DFT results

compound; symmetry; method; E_form [eV per atom]
K4Si23; Pm-3n; vdW-DF3-opt2; -0.04